crystal	space group	case	functional	remark	result
Nb3Mo3CoAl	R3, No. 146	-	DFT (PBEsol)	-	density of electronic states g(E) within roughly 0.4 eV on either side of the Fermi level 1.048 states/eV per atom; electron spin polarization in an energy window around EF 0.94 %; largest single-site spin moment (m_max) 1.012 Bohr magnetons
Rh4NiIn5	P4/mmm, No. 123	Al substituting for In (site 1 of 3), substitution level 1/20	DFT (r2SCAN)	-	density of electronic states g(E) within roughly 0.4 eV on either side of the Fermi level 0.431 states/eV per atom
SrIr2Ge2	I4/mmm, No. 139	Ag substituting for Ir, substitution level 1/10	r²SCAN+SOC	-	density of electronic states g(E) within roughly 0.4 eV on either side of the Fermi level 0.364 states/eV per atom
ZrNi2Si2	I4/mmm, No. 139	Mg substituting for Ni, substitution level 1/10	optB88-vdW	-	density of electronic states g(E) within roughly 0.4 eV on either side of the Fermi level 0.499 states/eV per atom
FeCo2Ge2	Pmma, No. 51	-	DFT (r2SCAN)	-	density of electronic states g(E) within roughly 0.4 eV on either side of the Fermi level 0.636 states/eV per atom; electron spin polarization in an energy window around EF -36.02 %; largest single-site spin moment (m_max) 2.790 Bohr magnetons
4Hb-tantalum diselenide	-	Si substituting for Se (site 1 of 2), substitution level 1/24	DFT (LDA)	-	density of electronic states g(E) within roughly 0.4 eV on either side of the Fermi level 0.552 states/eV per atom
Sr5Bi3	P6_3/mcm, No. 193	Eu substituting for Sr (14-fold site), substitution level 1/20	HISS	doubtful: the cells may be in different spin or electronic states, so their differences needn't come from the stated change	density of electronic states g(E) within roughly 0.4 eV on either side of the Fermi level 0.050 states/eV per atom
CsRbNbCl4Br2	I-4m2	-	SG4	-	density of electronic states g(E) within roughly 0.4 eV on either side of the Fermi level 0.810 states/eV per atom; formation energy referenced to the I4/mmm phases of Rb2NbCl4Br2 and Cs2NbCl4Br2 1.386 meV per atom
Sc4NiCu3	P4/mmm, No. 123	neutral Ni-site vacancy, 32-atom supercell	DFT (PBEsol)	-	density of electronic states g(E) within roughly 0.4 eV on either side of the Fermi level 0.801 states/eV per atom
TaNb3C4	Pm-3m	-	rev-vdW-DF2	-	density of electronic states g(E) within roughly 0.4 eV on either side of the Fermi level 0.345 states/eV per atom
NbCoP	P31m, No. 157	neutral Nb-site vacancy, 27-atom supercell	DFT (PBEsol)	-	density of electronic states g(E) within roughly 0.4 eV on either side of the Fermi level 0.785 states/eV per atom
Mo3Al2C	P4132	Pt substituting for Al, 6.25% Pt	hybrid DFT (HSE06)	doubtful: the cells may differ in a second way, such as a distortion that only some of them made, so their differences needn't come from the stated change	density of electronic states g(E) within roughly 0.4 eV on either side of the Fermi level 0.453 states/eV per atom
Ti2Bi	I4/mmm	Pb substituting for Bi, 1 in 10	hybrid DFT (HSE06)	-	density of electronic states g(E) within roughly 0.4 eV on either side of the Fermi level 0.745 states/eV per atom
V2Zn3HgGa2	Fmmm, No. 69	-	DFT (r2SCAN)	-	density of electronic states g(E) within roughly 0.4 eV on either side of the Fermi level 0.378 states/eV per atom; Voigt–Reuss–Hill shear modulus 71.06 GPa; VRH-averaged elastic modulus E 180.2 GPa; formation energy referenced to the P4/mmm phases of VZn2Ga and VHg2Ga 34.21 meV per atom; Poisson's ratio (Voigt–Reuss–Hill average) 0.268; polycrystalline P-wave velocity 4.993 km s⁻¹
TiCu2Al	Fm-3m, No. 225	-	TM	-	density of electronic states g(E) within roughly 0.4 eV on either side of the Fermi level 0.430 states/eV per atom
CoCu	R3m, No. 160	Ni substituting for Co (site 1 of 4), with 6.25% nickel	r²SCAN+rVV10	-	density of electronic states g(E) within roughly 0.4 eV on either side of the Fermi level 0.597 states/eV per atom; electron spin polarization in an energy window around EF -51.55 %; total spin magnetic moment of the cell 27.46 Bohr magnetons; largest single-site spin moment (m_max) 1.923 Bohr magnetons
Ta2W2Mo3P7	P3m1, No. 156	-	DFT (r2SCAN)	doubtful	density of electronic states g(E) within roughly 0.4 eV on either side of the Fermi level 0.342 states/eV per atom
La2AsSe	Pmmn, No. 59	Sb substituting for As, substitution level 1/8	BEEF-vdW	-	density of electronic states g(E) within roughly 0.4 eV on either side of the Fermi level 0.504 states/eV per atom
Zr3AlC2 MAX phase	-	-	r²SCAN+rVV10	-	density of electronic states g(E) within roughly 0.4 eV on either side of the Fermi level 0.270 states/eV per atom
Zr4Co7Ge6	Im-3m, No. 229	neutral Co-site vacancy (4-fold site), 34-atom supercell	MS0	-	density of electronic states g(E) within roughly 0.4 eV on either side of the Fermi level 0.535 states/eV per atom
CaPdGa11	P-1, No. 2	neutral Ga-site vacancy (7-fold site), 26-atom supercell	v2-sregTM	-	density of electronic states g(E) within roughly 0.4 eV on either side of the Fermi level 0.363 states/eV per atom
NbPd9Ag2	P4/mmm	Pt substituting for Pd (site 1 of 4), 1 in 18	DFT (r2SCAN)	-	density of electronic states g(E) within roughly 0.4 eV on either side of the Fermi level 0.764 states/eV per atom
LaPd2Ge	Pnma	Cd substituting for Pd, 1 in 16	DFT (r2SCAN)	-	density of electronic states g(E) within roughly 0.4 eV on either side of the Fermi level 0.417 states/eV per atom
Zn2Si	Fm-3m, No. 225	-	rSCAN	-	density of electronic states g(E) within roughly 0.4 eV on either side of the Fermi level 0.224 states/eV per atom